Computed values

crystal	symmetry	system	functional	remark	result
silicon	-	substitutional Mn, N↑ − N↓ equivalent to 2 μB at q = +1 and 3 μB at q = 0	DFT-r2SCAN	may be a broken-symmetry spin state; such values missed their lab check	FWHM at 0 K of the luminescence from electron capture by a centre of charge +1 0.03 eV
beta-Si3N4	P63/m	C on N's site next to C on Si's site, charge +2, spin 1/2, on the N site with 3 Si at a mean 1.73 Å, about Cs symmetry, nucleus: Si with 4 N at 1.71 to 1.80 Å, 4.1 Å from the atom with the most spin, mean of 2 alike	PBEsol on HSE06 geometries	-	Voronoi spin population of the atom 0.006 electrons
Pb adatom on free-standing 1H-MoSe$_2$ monolayer with a MoSe_6 vacancy, one Mo removed with all six nearest Se	-	-	HSE06+rVV10 on r²SCAN+rVV10 geometries	the same calculation in r2SCAN+rVV10 missed its lab check; the empty opening is metastable	binding energy at the most stable site, relative to the free atom (positive = bound) 6.31 eV
GaN with dual cation substitution by Zn (8.33%) and Nb (4.17%) in the layered-hexagonal (h-BN-type) phase, layers held planar	-	zero pressure, one Ga$_{42}$Zn$_4$Nb$_2$N$_{48}$ SQS	DFT-PBEsol	not checked against measurements	a 3.319 Å; c 4.747 Å
amorphous InGaZnO_x (In/Ga/Zn molar ratio 1/3/2)	-	O atom (bonded to 3 Ga at 1.83 to 2.07 Å), defect-free, melt-quenched sample 1	DFT-r2SCAN	such values missed their lab check; a learned potential made the glass	¹⁷O quadrupolar coupling constant C_Q 5.38 MHz; asymmetry parameter η of the electric field gradient tensor 0.71
zinc oxide	-	N incorporated on the O sublattice, N↑ − N↓ equivalent to 2 μB at q = +3 and 1 μB at q = +2	DFT-HSE06	one charge is never the lowest (negative U); such values missed their lab check	lattice relaxation energy in charge state +3, starting from the relaxed structure of charge state +2 1.18 eV; Huang–Rhys factor S for relaxation in charge state +3 from the geometry of charge state +2 40; effective phonon energy at charge +3, +3/+2 configuration coordinate 26 meV; lattice relaxation energy in charge state +2, starting from the relaxed structure of charge state +3 1.36 eV; Huang–Rhys factor S for relaxation in charge state +2 from the geometry of charge state +3 43; effective phonon energy at charge +2, +3/+2 configuration coordinate 29 meV
gaseous GaMe2(NMe2)	-	name: (dimethylamido)dimethylgallium	CCSD(T)//ωB97X-D3(BJ)	-	vertical ionization energy 8.00 eV
zinc blende SiGe	-	B interstitial, atomically ordered alloy, net magnetization 1 μB/cell (q = 0), 0 μB/cell (q = -1), metastable structure at q = -1	DFT-HSE06	one charge is never the lowest (negative U)	mass-weighted displacement ΔQ between charge states 0 and -1 4.03 amu^½ Å; largest shift in atomic position between the relaxed 0 and -1 charge states 0.44 Å
V_O near the a-HfO$_2$/1L-WS$_2$ interface	-	HfO$_2$ (amorphous), 3.2 Å in from interface 1, site with hafnium coordination 3, μ$_e$ at the valence band top of WS$_2$ (monolayer), energy referred to O$_2$ molecules	HSE06+D3(BJ)	one site in one model; a lower structure may be missing; not checked against measurements	ΔH$_f$ (q = +2) 2.08 eV
(110) face of Mo carrying half a monolayer of O adatoms in threefold hollows with 2×1 periodicity, following adsorptive uptake of 10.7 Cl per nm²	-	removal of one surface atom as MoOCl4(g), 1.12 nm² slab cell	r²SCAN+rVV10	not checked against measurements; a rebuilt layer, which a real surface needn't reach; an upper bound	energy cost of removal at the easiest site found, with any ligands abstracted from the surface 2.63 eV
amorphous In-Zn-O with In:Zn = 2:1	-	O atom (bonded to 3 In and 1 Zn; 3.54 Å from the defect) at an O vacancy holding one H (charge -1; as H on metal; the missing O was bonded to 3 In and 1 Zn; nearest metals In at 1.8 Å, In at 2.0 Å, Zn at 2.1 Å, In at 3.2 Å and In at 3.4 Å)	DFT-r2SCAN	such values missed their lab check; a learned potential made the glass; it may ionize in a larger cell; metals trap two of the electrons, and in HSE06 such forms are almost never as stable as charge +1; includes a lasting rearrangement of the glass	¹⁷O quadrupolar coupling constant C_Q 3.64 MHz; asymmetry parameter η of the electric field gradient tensor 0.77
dried a-SiO$_2$ slab with a free OH coverage of 1.4 nm⁻² and strained Si exposed at the surface	-	O atom (bonded to C and Hf, and to Si of the surface) of intact adsorbed Hf(MeCp)2Me(OMe), coverage 0.69 × 10¹⁴ cm⁻²	r²SCAN+rVV10	one small patch, and a learned potential made the glass; the surface is metastable, as it has a lower form	oxygen–carbon bond length 1.45 Å; oxygen–hafnium bond length 2.27 Å; O–Si bond length to the surface 1.70 Å; height above the topmost non-hydrogen atom of the adsorbate-free surface 0.6 Å
pristine Co(0001)	-	ordered monolayer of the phosphonic acid C11H25O3P (R-PO(OH)2 → RPO3H* + ½ H2, R = undecyl), coverage 4.76 molecules nm⁻², 1 per surface cell	rev-vdW-DF2	this kind of calculation missed its lab check; such tilts were far too large	chain tilt with respect to the substrate normal 23 degrees
Y$_2$Si$_2$O$_7$ glass	-	reaction Y-O + H2O → Y-OH + H-O of one molecule with one Y-O bond, for a single typical 2.37 Å bond, target Y 7-fold coordinated by O, leaving O attached to 1 Si and 2 Y at 87° and 129° to the bond	rev-vdW-DF2 on r²SCAN+rVV10 geometries	the same calculation in r2SCAN+rVV10 missed its lab check on reaction energies; a learned potential made the glass; other bonds change too; the search is unsure in glasses with a metal; the attacked bond doesn't fully break	reaction energy ΔE referenced to the isolated molecule and the bare glass, negative if favorable 0.15 eV
amorphous InGaZnO4 of low density (4.75 g/cm³)	-	O atom (neighbours Zn at 1.89 Å (which has 4 O), In at 2.06 Å (5 O), In at 2.11 Å (5 O); H at 2.29 Å; 2.29 Å from the defect) at interstitial H (charge 0; as H on metal; nearest metals In at 2.3 Å, In at 2.5 Å, In at 2.6 Å, Ga at 2.7 Å and In at 2.8 Å)	LAK on r²SCAN geometries	a learned potential made the glass; the structure isn't a minimum in HSE06; this form is never the stable one in HSE06	local s spin magnetization inside the PAW sphere 0.006 electrons; p-electron spin moment of the atom within its PAW sphere 0.083 electrons
monolayer GeSe in the SnS structure	-	-2% zigzag strain, transverse lattice parameter fixed, optimized from a polar starting geometry	DFT (LDA)	not checked against measurements	armchair lattice constant 4.026 Å; length of the zigzag lattice vector 3.834 Å; thickness measured from the bottom atomic plane to the top atomic plane 2.64 Å; off-center displacement of the metal ions along the armchair axis 0.221 Å; 2D electric polarization in the plane of the sheet 294 pC/m; metal-ion effective charge averaged over its polar off-centering 6.4 e